Computed values

Task: estimate the HSE06 result for Pd4NiCuSn2 (space group Pmmm).
Answer: DOS near EF (about ±0.4 eV) 0.302 states/eV per atom

Q: What does HSE06 give for HfN (space group P63/mmc)?
A: The DOS near EF (about ±0.4 eV) is 0.199 states/eV per atom.

Q: What does PBEsol give for Sb substituting for Pd (site 1 of 2) in Pd3NiSe4 (space group P42/m) (1 in 12)?
A: The DOS near EF (about ±0.4 eV) is 0.253 states/eV per atom.

Q: What does r2SCAN+SOC give for a Li dopant on a Ga site (Li(Ga)) (site 2 of 3) in orthorhombic calcium zinc gallium silicide (Ca₂Zn₃Ga₄Si) (space group C222) (1 in 12)?
A: The DOS near EF (about ±0.4 eV) is 0.267 states/eV per atom.

Task: estimate the PBEsol result for HfTi2ZrO (space group P4/mmm).
Answer: DOS near EF (about ±0.4 eV) 0.916 states/eV per atom

Task: estimate the vdW-DF-cx result for a neutral Ba self-interstitial (Baᵢ) in cubic barium yttrium palladium oxide (Ba₂YPdO₆) (space group Fm3̄m) (40-atom cell).
Answer: DOS near EF (about ±0.4 eV) 0.599 states/eV per atom

Q: What does r2SCAN give for In substituting for Ge (5-fold site) in Y2TaPt4Ge3 (space group C222) (1 in 9)?
A: The DOS near EF (about ±0.4 eV) is 0.552 states/eV per atom.

Task: estimate the HSEsol result for a neutral Sn antisite on the Ti site (Sn(Ti)) in tetragonal intermetallic TiTaSn₄ (space group I4/mcm) (24-atom cell).
Answer: DOS near EF (about ±0.4 eV) 0.433 states/eV per atom

Q: What does r2SCAN give for Li at a substitutional site (Li(Ag)) (site 2 of 2) in 4H-metallic silver (1 in 36)?
A: The DOS near EF (about ±0.4 eV) is 0.263 states/eV per atom.

Q: What does r2SCAN give for a neutral vacant Ag site (Va(Ag)) in hexagonal strontium silver silicide (SrAgSi) (space group P6₃/mmc) (24-atom cell)?
A: The DOS near EF (about ±0.4 eV) is 0.727 states/eV per atom.

Q: What does PBEsol give for a neutral Nb-on-Zr antisite (site 2 of 2) in Zr2Ti3NbN6 (space group P3m1) (48-atom cell) (remark: doubtful: the cells may differ in a second way, such as a distortion that only some of them made, so their differences needn't come from the stated change)?
A: The DOS near EF (about ±0.4 eV) is 0.392 states/eV per atom.

Q: What does LDA give for tetragonal intermetallic Sr₂Pd₃CuZn₄ (space group P4̄m2)?
A: The DOS near EF (about ±0.4 eV) is 0.372 states/eV per atom.

Task: estimate the r2SCAN result for a Cu dopant on a Si site (Cu(Si)) in Mn5Si3-type Zr₅Si₃ (space group P6₃/mcm) (1 in 12).
Answer: DOS near EF (about ±0.4 eV) 0.547 states/eV per atom

Q: What does PBEsol give for a neutral La antisite on the Co site (La(Co)) in tetragonal lanthanum ruthenium cobalt boride (LaRuCoB₂) (space group I4̄m2) (25-atom cell)?
A: The DOS near EF (about ±0.4 eV) is 0.462 states/eV per atom.

Task: estimate the PBEsol result for a Mn dopant on a Nb site (Mn(Nb)) (7-fold site) in tetragonal niobium telluride (Nb₅Te₄) (space group I4/m) (1 in 15) (remark: doubtful: it relaxed to a cell whose proportions differ from the given one's by over 8%).
Answer: DOS near EF (about ±0.4 eV) 0.593 states/eV per atom, electron spin polarization in an energy window around EF -4.51 %, total magnetic moment per cell 3.717 μB and highest spin moment of any atom 3.373 μB

Q: What does rMS-RPBEl give for an Au dopant on a Pt site (Au(Pt)) (13-fold site) in orthorhombic intermetallic Mg₅Pt₆Al (space group Immm) (1 in 12)?
A: The DOS near EF (about ±0.4 eV) is 0.220 states/eV per atom.

Q: What does r2SCAN give for a Ba dopant on a La site (Ba(La)) (16-fold site) in tetragonal intermetallic La₂Pd₅Zn₂ (space group P4/mmm) (1 in 8)?
A: The DOS near EF (about ±0.4 eV) is 0.395 states/eV per atom.

Q: What does MN15-L give for trigonal barium yttrium hafnium oxide (Ba₃YHf₂O₉) (space group P3̄m1)?
A: The DOS near EF (about ±0.4 eV) is 0.586 states/eV per atom.

Q: What does HSE06 give for Li substituting for Ag in Ba2Ag (space group P-3m1) (1 in 9)?
A: The DOS near EF (about ±0.4 eV) is 0.962 states/eV per atom.

Q: What does AM05+U give for tetragonal barium lanthanum manganese oxide (BaLa₂Mn₂O₇) (space group I4/mmm)?
A: The DOS near EF (about ±0.4 eV) is 0.086 states/eV per atom, the electron spin polarization in an energy window around EF is 100 % and the highest spin moment of any atom is 3.925 μB.

Q: What does rev-vdW-DF2 give for cubic trisilver arsenate (space group P4̄3n)?
A: The DOS near EF (about ±0.4 eV) is 0.283 states/eV per atom.

Task: estimate the r2SCAN result for a Si dopant on a Ga site (Si(Ga)) in tetragonal intermetallic WNi₆Ga (space group P4/mmm) (1 in 4).
Answer: DOS near EF (about ±0.4 eV) 0.731 states/eV per atom

Q: What does PBEsol give for a neutral vacant Be site (Va(Be)) (site 2 of 3) in tetragonal intermetallic Be₁₂Pd (space group I4/mmm) (52-atom cell)?
A: The DOS near EF (about ±0.4 eV) is 0.155 states/eV per atom.

Q: What does HSE06 give for Cr substituting for Fe in hexagonal FeGe (space group P6/mmm) (1 in 18)?
A: The DOS near EF (about ±0.4 eV) is 0.332 states/eV per atom, the electron spin polarization in an energy window around EF is 7.40 % and the highest spin moment of any atom is 2.735 μB.

Q: What does BEEF-vdW give for a Pb dopant on a Sb site (Pb(Sb)) (next to 2 Y and 4 Zr) in tetragonal yttrium zirconium antimonide (Y₂ZrSb₃) (space group I4/mmm) (1 in 15)?
A: The DOS near EF (about ±0.4 eV) is 0.401 states/eV per atom.

Task: estimate the optB88-vdW result for a P dopant on a Te site (P(Te)) (site 3 of 3) in trigonal ZrMoSeTe₃ (space group P3m1) (1 in 12).
Answer: DOS near EF (about ±0.4 eV) 0.396 states/eV per atom

Q: What does HSE12 give for an In dopant on a Sn site (In(Sn)) in rhombohedral niobium molybdenum tin germanide (Nb₃Mo₃SnGe) (space group R3) (1 in 4)?
A: The DOS near EF (about ±0.4 eV) is 0.286 states/eV per atom.

Task: estimate the PBEsol result for Ag substituting for Cu in TbCu4In (space group F-43m) (1 in 16).
Answer: DOS near EF (about ±0.4 eV) 1.144 states/eV per atom, electron spin polarization in an energy window around EF -84.51 %, total magnetic moment per cell 24.01 μB and highest spin moment of any atom 5.879 μB

Q: What does r2SCAN give for tetragonal intermetallic Fe₃Co₄Ni₅ (space group P4̄m2)?
A: The DOS near EF (about ±0.4 eV) is 0.656 states/eV per atom, the electron spin polarization in an energy window around EF is -61.00 % and the highest spin moment of any atom is 2.963 μB.

Task: estimate the r2SCAN+SOC result for cubic scandium zirconium oxide (ScZr₃O) (space group Pm3̄m).
Answer: DOS near EF (about ±0.4 eV) 0.890 states/eV per atom

Task: estimate the PBEsol result for Co substituting for Ni (site 1 of 3) in Ni7Ge (space group P-6m2) (7.14% Co).
Answer: DOS near EF (about ±0.4 eV) 1.294 states/eV per atom, electron spin polarization in an energy window around EF -40.91 %, total magnetic moment per cell 6.302 μB and highest spin moment of any atom 1.816 μB

Task: estimate the PBEsol result for Nb substituting for V in Ta2V3Co (space group R-3m) (1 in 12).
Answer: DOS near EF (about ±0.4 eV) 1.081 states/eV per atom